[PBEsol] Sn2CoZnS4 (P4/mmm): calculated band gap = 0.00 eV
[PBEsol] Al2NP (P3m1, trigonal), +6.75% shear, axes [0001] and [1-100]: calculated band gap = 0.00 eV